Simulation summary

At the harmonic transition-state theory on RPBE//rev-vdW-DF2 level, HCOOH* → CHOH* + O* on Mo(110) precovered with 7.1 CO/nm² (A = 1.12 nm²) (remark: the barrier may be far too high, as the top wasn't joined to the reactant; no saddle, as the path falls straight to the products) shows a log10(kf/s⁻¹) at 200 °C of 13.0, a log10(kf/s⁻¹) at 300 °C of 13.1, a log10(kf/s⁻¹) at 400 °C of 13.1 and a log10 of the reverse rate constant in s⁻¹ at 300 °C, per site at unit coverages of 4.8.